According to RPBE, a single Co adatom on Ta(110) with Co in a quarter of its top layer (remark: the same calculation in r2SCAN+rVV10 missed its lab check on metal adatoms; it's partly embedded in the top layer; functionals disagree on its spin; the slab's magnetism may be an artefact; the added element's arrangement is assumed) has an atomic adsorption energy with respect to the isolated atom (negative means binding) of -4.356 eV. According to HSE06+D3(BJ)//r2SCAN+rVV10, an isolated Pd adatom on H-terminated 4H-SiC(0001) (one H per topmost Si) (remark: the same calculation in r2SCAN+rVV10 missed its lab check on metal adatoms) has an atomic adsorption energy with respect to the isolated atom (negative means binding) of -2.430 eV. According to HSE06+D3(BJ)//r2SCAN+rVV10, a single Ru adatom on bare rutile TiO2(110) (remark: the same calculation in r2SCAN+rVV10 missed its lab check on metal adatoms; the adatom is metastable, as it's lower once it enters or rearranges the surface; depends on the slab's thickness) has an atomic adsorption energy with respect to the isolated atom (negative means binding) of -2.291 eV. According to RPBE, a single N atom adsorbed on clean TaC(100) (remark: not checked against measurements) has an atomic adsorption energy with respect to the isolated atom (negative means binding) of -5.010 eV. At the r2SCAN+rVV10 level, a single Cl adatom on monolayer 1T-ZrS2 (remark: not checked against measurements) shows an atomic adsorption energy with respect to the isolated atom (negative means binding) of -0.895 eV. According to HSE06+D3(BJ)//r2SCAN+rVV10, an isolated In adatom on the clean p(2×2) buckled-dimer Ge(100) surface (remark: the same calculation in r2SCAN+rVV10 missed its lab check on metal adatoms; may depend on the cell and k-mesh) has an atomic adsorption energy with respect to the isolated atom (negative means binding) of -2.410 eV. According to rev-vdW-DF2, a single Hf adatom on one-layer MoSe2 (remark: the same calculation in r2SCAN+rVV10 missed its lab check on metal adatoms; the adatom is metastable, as it's lower once it enters or rearranges the surface; functionals disagree on its spin) has an atomic adsorption energy with respect to the isolated atom (negative means binding) of -2.179 eV. According to r2SCAN+rVV10, a single Al adatom on the Pt(100) surface (remark: this method missed its lab check on metal adatoms) has an atomic adsorption energy with respect to the isolated atom (negative means binding) of -6.467 eV. According to r2SCAN+rVV10, a single Co adatom on the Ni(100) surface (remark: this method missed its lab check on metal adatoms) has an atomic adsorption energy with respect to the isolated atom (negative means binding) of -4.241 eV. According to r2SCAN+rVV10, an isolated W adatom on 2 ML of pseudomorphic Cu on Ir(111) (remark: this method missed its lab check on metal adatoms; the adatom is metastable, as it's lower once it enters or rearranges the surface; it's partly embedded in the top layer; functionals disagree on its spin; the added element's arrangement is assumed) has an atomic adsorption energy with respect to the isolated atom (negative means binding) of -3.708 eV. At the r2SCAN+rVV10 level, an isolated Co adatom on Cu(100) whose top layer contains Ir at a fraction of 1/4 (remark: this method missed its lab check on metal adatoms; the adatom is partly embedded, or the surface buckles under it; the added element's arrangement is assumed) shows an atomic adsorption energy with respect to the isolated atom (negative means binding) of -4.221 eV. At the DFT (PBEsol) level, a single H adatom on the uncovered wurtzite ZnO(10-10) surface (remark: not checked against measurements) shows an atomic adsorption energy with respect to the isolated atom (negative means binding) of -2.620 eV. At the rev-vdW-DF2 level, a single V adatom on Si(111), with one Cl on each top Si atom (remark: the same calculation in r2SCAN+rVV10 missed its lab check on metal adatoms; the adatom is metastable, as it's lower once it enters or rearranges the surface) shows an atomic adsorption energy with respect to the isolated atom (negative means binding) of -3.142 eV.